Calculations on CaMnF6 [R-3, #148] with r2SCAN yield a total magnetic moment per atom of 0.4 μ_B/atom.

Calculations on Fe5BGe2 [I4/mcm, #140] (+1% biaxial strain parallel to (100)) with r2SCAN yield a total magnetic moment per atom of 1.4 μ_B/atom.

Calculations on MnFe2PdPt2 [P4mm, #99] (same cell size and shape as MnFe2PdNi2) with HSEsol yield a total magnetic moment per atom of 2.0 μ_B/atom.

Calculations on CrPtPd6 [P4/mmm] with LDA yield a total magnetic moment per atom of 0.3 μ_B/atom.

Calculations on ScNbMnFe [P42/mmc, #131] (+1.5% biaxial strain parallel to (001)) with r2SCAN yield a total magnetic moment per atom of 0.8 μ_B/atom.

With PBEsol, we obtain for MnCo2Pt5 [Cmmm, #65] a total magnetic moment per atom of 1.0 μ_B/atom.

With r2SCAN, we obtain for FeCoPtAu5 [Pmm2, #25] a total magnetic moment per atom of 0.7 μ_B/atom.

With AM05, we obtain for Fe2CoNiGe8 [Immm] (-1.6% biaxial strain in the (010) plane) a total magnetic moment per atom of 0.1 μ_B/atom.

Calculations on Ti5Cu6Al [Immm, #71] (-0.8% biaxial strain parallel to (010)) with HSE06 yield a total magnetic moment per atom of 0.4 μ_B/atom.

Calculations on CsFe2As2 [I4/mmm, #139] with PBEsol yield a total magnetic moment per atom of 0.3 μ_B/atom.

With MS0, we obtain for NbMnAl [P63/mmc] (spins alternating (11-20) planes) a total magnetic moment per atom of 0.0 μ_B/atom.

Calculations on Nb3Co2Al3 [P-62m, #189] with r²SCAN+rVV10 yield a total magnetic moment per atom of 0.3 μ_B/atom.